First-principles data

Crystal  Space group  Functional  Remark  Result
LaPaGe2O8  I-4m2  HSE06  -  computed direct gap E_g^dir 4.66 eV; computed E_g^SOC 4.38 eV; computed direct gap E_g,dir with spin-orbit coupling included 4.43 eV
HoMoO4Br  P-1  HSE06  4f levels left out  computed direct gap E_g^dir 3.27 eV
SrPmAgS3  P21/m  r2SCAN  4f levels left out  computed direct gap E_g^dir 1.36 eV
CaAu2S2  I41/amd  HSE06  -  computed direct gap E_g^dir 2.08 eV; computed E_g^SOC 1.80 eV; computed direct gap E_g,dir with spin-orbit coupling included 1.80 eV
Rb3SmCl6  P21/c  HSE06  4f levels left out  computed direct gap E_g^dir 6.79 eV
ZnVO3  Cmcm  HSE06  -  computed direct gap E_g^dir 4.03 eV
C7H7NO6Sr  P-1  HSE06  -  computed direct gap E_g^dir 4.82 eV; computed E_g^SOC 4.77 eV
BaFeO2Br  C2/m  r2SCAN+U  -  computed direct gap E_g^dir 2.52 eV